| Formula | Space group | Functional | Result |
|---|---|---|---|
| In₂Ti₂O₇ | C2/m, monoclinic | r2SCAN | effective mass of holes at 18° to the a-axis 1.7 mₑ; hole effective mass along the b axis 3.0 mₑ; hole effective mass m_h* at 18° from the (001) normal 3.5 mₑ |
| NaAsP₂O₈ | C2/m, monoclinic | r2SCAN | effective hole mass 17° away from the [10−1] direction 1.3 mₑ; hole effective mass along the b axis 1.5 mₑ; effective hole mass 13° away from the [101] direction 12 mₑ |
| ZnGe₂F₆ | C2/c, monoclinic | r2SCAN | hole effective mass at 9° from the a* axis 2.3 mₑ; hole mass 9° off the c-axis 6.8 mₑ; hole effective mass along the b axis 10 mₑ |
| BaAg₆F₁₂ | R-3m, rhombohedral | r2SCAN | hole eff. mass (ab plane) 0.65 mₑ; m_h* along c 44 mₑ |
| Rb2HoYO4 | P-3m1 | r2SCAN | hole eff. mass (ab plane) 2.5 mₑ; m_h* along c 40 mₑ |
| Y3Ag3ZrTe8 | R-3m | r²SCAN+rVV10 | hole eff. mass (ab plane) 0.23 mₑ; m_h* along c 0.90 mₑ |
| K₆IBr₃Cl₂ | C2/m, monoclinic | r²SCAN+rVV10 | hole effective mass m_h* at 12° from the (001) normal 1.7 mₑ; effective mass of holes at 12° to the a-axis 6.6 mₑ; hole effective mass along the b axis 8.1 mₑ |
| Na₂CdSiS₄ | I-4, tetragonal | r2SCAN | hole eff. mass (ab plane) 1.6 mₑ; m_h* along c 1.9 mₑ |
| β′-MoO₃ | P2₁/c, monoclinic | r2SCAN | hole effective mass along the b axis 1.2 mₑ; hole mass along the a-axis 3.5 mₑ |
| SrCaMgAsP | Cmc21 | r²SCAN+rVV10 | m_h* along c 0.22 mₑ; hole effective mass along the b axis 0.88 mₑ; hole mass along the a-axis 1.4 mₑ |
| Rb2K2ZnP2 | R-3m | r²SCAN+rVV10 | hole eff. mass (ab plane) 2.5 mₑ; m_h* along c 3.0 mₑ |
| ordered Rb₀.₅Li₀.₅HoO₂ | Cmcm, orthorhombic | r2SCAN | m_h* along c 2.3 mₑ; hole mass along the a-axis 5.0 mₑ; hole effective mass along the b axis 19 mₑ |
| Ba₂ScCl₇ | P2₁, monoclinic | r²SCAN+rVV10 | effective mass of holes at 8° to the a-axis 3.5 mₑ; hole effective mass along the b axis 13 mₑ; hole effective mass m_h* at 8° from the (001) normal 13 mₑ |
| C₈H₁₀CoN₄O₆S₂ | P-1, triclinic | r²SCAN+rVV10 | hole mass 11° off the c-axis 3.6 mₑ; effective mass of holes at 26° to the a-axis 12 mₑ; hole effective mass at 15° from the normal to the ac plane 14 mₑ |
| Cs₂LiNbSe₄ | Fddd, orthorhombic | r²SCAN+rVV10 | hole mass along the a-axis 1.1 mₑ; hole effective mass along the b axis 1.6 mₑ |
| Na2TaNbSe4 | P-6m2 | r2SCAN | hole eff. mass (ab plane) 0.86 mₑ; m_h* along c 0.61 mₑ |
| Rb₃NbF₇ | Cm, monoclinic | r2SCAN | hole effective mass along the b axis 48 mₑ |
| Cu₃Zn(OH)₆Cl₂ | P-3m1, trigonal | r²SCAN+rVV10 | hole eff. mass (ab plane) 1.7 mₑ |
| AgPaSe₃ | C2/m, monoclinic | r²SCAN+rVV10 | effective hole mass 4° away from the [101] direction 0.59 mₑ; hole effective mass along the b axis 3.1 mₑ; effective hole mass 10° away from the [10−1] direction 5.5 mₑ |
| BiSnSe | P3m1 | r²SCAN+rVV10 | hole eff. mass (ab plane) 0.17 mₑ; m_h* along c 0.85 mₑ |
| ScGa(BO₃)₂ | R-3, rhombohedral | r2SCAN | hole eff. mass (ab plane) 2.0 mₑ; m_h* along c 4.0 mₑ |
| TbErCl₆ | C2, monoclinic | r²SCAN+rVV10 | hole effective mass m_h* at 2° from the (001) normal 0.89 mₑ; effective mass of holes at 2° to the a-axis 4.5 mₑ; hole effective mass along the b axis 5.2 mₑ |
| ZnScInO₄ | Imma, orthorhombic | r2SCAN | hole effective mass along the b axis 2.4 mₑ; hole mass along the a-axis 5.0 mₑ; m_h* along c 5.2 mₑ |
| CsTl₂SF | P2₁/m, monoclinic | r²SCAN+rVV10 | hole effective mass along the b axis 0.50 mₑ; m_h* along c 0.51 mₑ; hole effective mass along a* 10 mₑ |
| BaEu₂ZnO₅ | Pnma, orthorhombic | r2SCAN | hole mass along the a-axis 1.4 mₑ; hole effective mass along the b axis 2.6 mₑ |
| triphylite (LiFePO₄) | - | r²SCAN+U | m_h* along c 16 mₑ |
| KBC₄N₄ | I4₁/a, tetragonal | r2SCAN | hole eff. mass (ab plane) 9.3 mₑ; m_h* along c 22 mₑ |
| KLiSbBr₆ | P312, trigonal | r²SCAN+rVV10 | hole eff. mass (ab plane) 12 mₑ |
| Li₂MgPdO₄ | P2/m, monoclinic | r2SCAN | hole effective mass m_h* at 18° from the (001) normal 1.2 mₑ; effective mass of holes at 18° to the a-axis 2.3 mₑ; hole effective mass along the b axis 9.5 mₑ |
| CuTaF₆ | R-3, rhombohedral | r2SCAN | hole eff. mass (ab plane) 7.0 mₑ; m_h* along c 6.0 mₑ |
| PoBr | C2/m, monoclinic | r²SCAN+rVV10 | hole effective mass m_h* at 13° from the (001) normal 0.50 mₑ; effective mass of holes at 13° to the a-axis 2.7 mₑ; hole effective mass along the b axis 2.8 mₑ |
| CuMoC2O4NH5 | P-1 | r2SCAN | hole mass 12° off the c-axis 8.4 mₑ; effective hole mass 16° away from the [1−10] direction 31 mₑ; effective hole mass 9° away from the [110] direction 44 mₑ |